Calculated properties

Formula, Symmetry, Case, Functional, Remark, Result, lab value
Ag3In, P-3m1, -, DFT (PBEsol), -, resistivity from phonons at 300 K (along c) 5.001 μΩ cm; electron-phonon coupling constant λ 0.320; electrons' mean free path at 300 K 19.68 nm, -
hexagonal Be, "P6₃/mmc, no. 194", under uniaxial strain of +1.2% in the [0001] direction, DFT (PBEsol), -, resistivity from phonons at 300 K (along c) 4.651 μΩ cm; electrons' mean free path at 300 K 62.43 nm, "unstrained Be (P63/mmc): resistivity = 3.57 μΩ cm (along c, 298 K)"
trigonal IrAgCu₂, "P3m1, no. 156", -, DFT (PBEsol), doubtful, resistivity from phonons at 300 K (along c) 13.64 μΩ cm, -
hcp Hf, P63/mmc, -, DFT (PBEsol), -, resistivity from phonons at 300 K (along c) 28.11 μΩ cm; electrons' mean free path at 300 K 5.061 nm, "resistivity = 32.7 μΩ cm (hexagonal, single crystal, along c, 273 K)"